DFT results

Task: estimate the PBEsol result for SrMgS2O8 (No. 148) (+3% equibiaxial strain in (0001)).
Answer: elastic strain energy 7.805 meV per atom and mean in-plane normal stress in the tension-positive convention 3.409 GPa

Q: What does GFN1-xTB (tight binding) give for BeTe (No. 216) (-1.2% equibiaxial strain in (110))?
A: The elastic strain energy is 3.866 meV per atom and the mean in-plane normal stress in the tension-positive convention is -2.444 GPa.

Task: estimate the r2SCAN result for ferroelectric LiNbO3 (-1% equibiaxial strain in (0001)).
Answer: elastic strain energy 1.550 meV per atom and mean in-plane normal stress in the tension-positive convention -2.391 GPa

Task: estimate the GFN1-xTB (tight binding) result for SnSiGe2 (P-4m2) (-2.25% biaxial strain in the (001) plane, other dimensions held).
Answer: elastic strain energy 13.36 meV per atom and mean in-plane normal stress in the tension-positive convention -3.947 GPa

Task: estimate the vdW-DF2 result for ZnGa4P4S (R3m) (+1.5% biaxial strain in the (11-20) plane).
Answer: elastic strain energy 3.871 meV per atom and mean in-plane normal stress in the tension-positive convention 1.989 GPa

Task: estimate the r2SCAN result for Li3MoO3F3 (No. 146) (+2% equibiaxial strain in (0001)).
Answer: elastic strain energy 3.620 meV per atom and mean in-plane normal stress in the tension-positive convention 2.756 GPa

Task: estimate the PBEsol result for YAl3O6 (No. 146) (uniaxial strain ∥ [0001]: +2.25%, transverse dimensions constant).
Answer: elastic strain energy 4.566 meV per atom and stress along the uniaxial loading direction (positive for tension) 6.665 GPa

Q: What does PBEsol give for Zn4S2SeTe (Pm) (+0.8% uniaxial strain along [100])?
A: The elastic strain energy is 0.476 meV per atom and the stress along the uniaxial loading direction (positive for tension) is 0.869 GPa.

Q: What does LDA give for In2GaAlP4 (No. 8) (-2.4% equibiaxial strain in (100))?
A: The elastic strain energy is 14.32 meV per atom and the mean in-plane normal stress in the tension-positive convention is -4.287 GPa.

Task: estimate the MACE-MPA-0 (machine-learned potential) result for ordered Mg0.75Zn0.25O (No. 221) (uniaxial strain ∥ [111]: -1.5%).
Answer: elastic strain energy 1.970 meV per atom and stress along the uniaxial loading direction (positive for tension) -4.272 GPa

Q: What does PBEsol give for half-Heusler ZrPdSn (+1% equibiaxial strain in (111))?
A: The elastic strain energy is 2.936 meV per atom and the mean in-plane normal stress in the tension-positive convention is 2.357 GPa.

Task: estimate the SCAN result for wurtsalt ZnZrN2 (+1.5% equibiaxial strain in (0001)).
Answer: elastic strain energy 7.514 meV per atom and mean in-plane normal stress in the tension-positive convention 6.515 GPa

Q: What does r2SCAN+D3(BJ) give for Cu2Bi2O2SSe (No. 99) (uniaxial strain ∥ [001]: +2.4%)?
A: The elastic strain energy is 2.231 meV per atom and the stress along the uniaxial loading direction (positive for tension) is 1.841 GPa.

Task: estimate the r2SCAN result for NaIrTe2 (No. 194) (+0.75% equibiaxial strain in (0001)).
Answer: elastic strain energy 1.234 meV per atom and mean in-plane normal stress in the tension-positive convention 1.005 GPa

Task: estimate the PBEsol result for CsKWO2F4 (No. 8) ((001)-plane biaxial strain: +3%, cell clamped out of plane).
Answer: elastic strain energy 3.918 meV per atom and mean in-plane normal stress in the tension-positive convention 1.024 GPa

Task: estimate the r2SCAN result for AlInN2 (P-4m2) (+3% uniaxial strain along [100]).
Answer: elastic strain energy 7.929 meV per atom and stress along the uniaxial loading direction (positive for tension) 6.500 GPa

Task: estimate the LAK result for YScAlN3 (No. 156) (uniaxial strain ∥ [1-100]: +0.8%).
Answer: elastic strain energy 0.605 meV per atom and stress along the uniaxial loading direction (positive for tension) 2.016 GPa

Q: What does r2SCAN give for Ag2Ga2S3Te (No. 5) (-1.5% equibiaxial strain in (001))?
A: The elastic strain energy is 2.240 meV per atom and the mean in-plane normal stress in the tension-positive convention is -1.017 GPa.

Task: estimate the r2SCAN result for WAlO4 (No. 12) (+2% equibiaxial strain in (001)).
Answer: elastic strain energy 10.55 meV per atom and mean in-plane normal stress in the tension-positive convention 8.447 GPa

Q: What does r2SCAN+SOC give for ordered Si0.3Ge0.7 (No. 160) ((0001)-plane biaxial strain: +2%, cell clamped out of plane)?
A: The elastic strain energy is 10.76 meV per atom and the mean in-plane normal stress in the tension-positive convention is 3.747 GPa.

Task: estimate the r2SCAN+D4 result for TeSe2 (C2/m) (-1% uniaxial strain along [001]).
Answer: elastic strain energy 0.257 meV per atom and stress along the uniaxial loading direction (positive for tension) -0.334 GPa

Q: What does r2SCAN+SOC give for NaLi2BiBr6 (No. 148) (+0.75% equibiaxial strain in (0001))?
A: The elastic strain energy is 0.405 meV per atom and the mean in-plane normal stress in the tension-positive convention is 0.291 GPa.

Task: estimate the PET-MAD-S 1.6+D3(BJ) (machine-learned potential) result for LaFClI (No. 160) (-0.75% equibiaxial strain in (0001)).
Answer: elastic strain energy 1.209 meV per atom and mean in-plane normal stress in the tension-positive convention -0.974 GPa

Task: estimate the SevenNet-0 (machine-learned potential) result for CdCuOS (No. 129) (+0.75% equibiaxial strain in (100)).
Answer: elastic strain energy 0.610 meV per atom and mean in-plane normal stress in the tension-positive convention 0.827 GPa

Task: estimate the r2SCAN+rVV10+SOC result for RbKCaSnO4 (P2/m) (-3% biaxial strain in the (001) plane).
Answer: elastic strain energy 19.46 meV per atom and mean in-plane normal stress in the tension-positive convention -7.213 GPa

Q: What does r2SCAN give for SnSi2 (No. 156) (+1.2% equibiaxial strain in (0001))?
A: The elastic strain energy is 3.563 meV per atom and the mean in-plane normal stress in the tension-positive convention is 1.895 GPa.

Q: What does MACE-MPA-0 (machine-learned potential) give for B20 PtAl (No. 198) (uniaxial strain ∥ [111]: +3.6%)?
A: The elastic strain energy is 9.613 meV per atom and the stress along the uniaxial loading direction (positive for tension) is 5.599 GPa.

Q: What does MACE-MPA-0 (machine-learned potential) give for CsCoS2 (No. 71) (uniaxial strain ∥ [001]: -2.4%) (remark: doubtful: it relaxed to a cell whose proportions differ from the given one's by over 8%)?
A: The elastic strain energy is 0.631 meV per atom and the stress along the uniaxial loading direction (positive for tension) is -0.283 GPa.

Task: estimate the HSE06 result for CuGePS (R3m) (+2.25% shear strain between [1-100] and [11-20]).
Answer: elastic strain energy 1.453 meV per atom and shear stress σs 1.088 GPa

Q: What does LDA give for In2Al2P3Sb (No. 160) (+2% equibiaxial strain in (11-20))?
A: The elastic strain energy is 8.192 meV per atom and the mean in-plane normal stress in the tension-positive convention is 2.688 GPa.

Task: estimate the PBEsol result for InAl4SbAs4 (Imm2) (+1.5% biaxial strain in the (001) plane, other dimensions held).
Answer: elastic strain energy 4.928 meV per atom and mean in-plane normal stress in the tension-positive convention 2.036 GPa

Task: estimate the r2SCAN-L result for HfTi3Si2C6 (No. 156) (-0.75% equibiaxial strain in (0001)).
Answer: elastic strain energy 1.585 meV per atom and mean in-plane normal stress in the tension-positive convention -2.486 GPa